r²SCAN+rVV10 gives Yb₂TbPrS₆ (No. 11) (temp. 300 K) a phonon frequency at 50% of cumulative κ_lat (grain size 100 nm) of 60 cm-1 and a phonon frequency at 90% of cumulative κ_lat (grain size 100 nm) of 108 cm-1.